Computed values

non-crystalline In–Ga–Zn oxide with [In]:[Ga]:[Zn] = 1:1:2, H atom (of a hydroxyl; nearest O at 0.968 and 2.42 Å; its O has Zn at 1.98 Å (which has 4 O), In at 2.24 Å (6 O), In at 2.39 Å (6 O)) at interstitial H (charge -1; as a hydroxyl; nearest metals Zn at 2.4 Å, In at 2.6 Å, In at 2.7 Å, Ga at 2.9 Å and Zn at 2.9 Å) by r²SCAN (remark: such values missed their lab check, which had only other elements; a learned potential made the glass; it may ionize in a larger cell; metals trap two of the electrons, and in HSE06 such forms are almost never as stable as charge +1; includes a lasting rearrangement of the glass) => C_Q (e²qQ/h) of ²H 0.296 MHz, EFG tensor asymmetry 0.02
low-density a-InGaZnO₄ model with ρ = 5.24 g·cm⁻³, H atom (neighbours Zn at 1.62 Å (which has 3 O), Zn at 1.77 Å (4 O); nearest O at 2.56 and 2.58 Å) at an O vacancy with one H 2.6 Å away (charge -1; as H on metal; the missing O was bonded to 2 In and 2 Zn; the metals nearest to the vacant site are In at 1.6 Å, In at 2.0 Å, Zn at 2.2 Å, Zn at 2.3 Å and Ga at 3.4 Å) by LAK on r2SCAN geometries (remark: such values missed their lab check, which had only other elements; a learned potential made the glass; metals trap two of the electrons, and in HSE06 such forms are almost never as stable as charge +1) => C_Q (e²qQ/h) of ²H 0.049 MHz, EFG tensor asymmetry 0.64
non-crystalline In–Ga–Zn oxide with [In]:[Ga]:[Zn] = 1:4:1, H atom (neighbours Ga at 1.70 Å (which has 4 O), Zn at 1.84 Å (3 O); nearest O at 2.56 and 2.72 Å) at an O vacancy holding one H (charge +1; as H on metal; the missing O was bonded to 1 In, 1 Ga and 1 Zn; nearest metals Ga at 2.1 Å, Zn at 2.1 Å, In at 2.7 Å, Ga at 2.7 Å and Zn at 3.1 Å) by LAK on r2SCAN geometries (remark: such values missed their lab check, which had only other elements; a learned potential made the glass) => C_Q (e²qQ/h) of ²H 0.069 MHz, EFG tensor asymmetry 0.08
non-crystalline In–Ga–Zn oxide with [In]:[Ga]:[Zn] = 5:1:6, H atom (neighbours In at 1.77 Å (which has 4 O), In at 2.05 Å (5 O), Zn at 2.22 Å (4 O); nearest O at 2.45 and 2.79 Å) at an O vacancy holding one H (charge +1; as H on metal; the missing O was bonded to 2 In and 2 Zn; nearest metals In at 1.8 Å, In at 2.1 Å, Zn at 2.4 Å, Zn at 2.7 Å and Zn at 2.9 Å) by HSE06 on r2SCAN geometries (remark: such values missed their lab check, which had only other elements; a learned potential made the glass; includes a lasting rearrangement of the glass) => C_Q (e²qQ/h) of ²H 0.058 MHz, EFG tensor asymmetry 0.43
Ga₂O₃ (amorphous), H atom (neighbours Ga at 1.58 Å (which has 4 O); nearest O at 2.57 and 2.62 Å; H at 2.26 Å) at an O vacancy holding two H (charge 0; as two H on metals; the missing O was bonded to 3 Ga; nearest metals Ga at 1.8 Å, Ga at 1.9 Å, Ga at 2.0 Å, Ga at 2.8 Å and Ga at 3.2 Å) by LAK on r2SCAN geometries (remark: such values missed their lab check, which had only other elements; a learned potential made the glass) => C_Q (e²qQ/h) of ²H 0.075 MHz, EFG tensor asymmetry 0.06
amorphous InGaO_x (In/Ga = 1/1), H atom (neighbours Ga at 1.64 Å (which has 3 O), In at 1.85 Å (3 O); nearest O at 2.69 and 2.73 Å) at an O vacancy holding one H (charge -1; as H on metal; the missing O was bonded to 1 In and 2 Ga; nearest metals Ga at 1.7 Å, In at 2.0 Å, Ga at 3.0 Å, Ga at 3.5 Å and Ga at 3.5 Å) by r²SCAN (remark: such values missed their lab check, which had only other elements; a learned potential made the glass; it may ionize in a larger cell; metals trap two of the electrons, and in HSE06 such forms are almost never as stable as charge +1; includes a lasting rearrangement of the glass) => C_Q (e²qQ/h) of ²H 0.085 MHz, EFG tensor asymmetry 0.25